Computed values

| formula | symmetry | case | functional | remark | result |
|---|---|---|---|---|---|
| V2Sn3S3Se7 | P3m1 | - | v2-sregTM | - | net magnetic moment μ 0.14 μB per atom |
| Ba5SnS6 | C2/m | - | HSE06 hybrid DFT | - | calculated E_g 2.60 eV |
| CuPS3 | P42/mnm | at 4 GPa | GAM | - | volume per atom 19.8 A^3/atom |
| BaLuCuFeO5 | P4mm | - | r2SCAN meta-GGA | not the ground state | spectral reflectance at 589 nm 13.75 %; refractive index at 589 nm 2.153; refractive index at 193 nm 2.170; k at 193 nm 0.696 |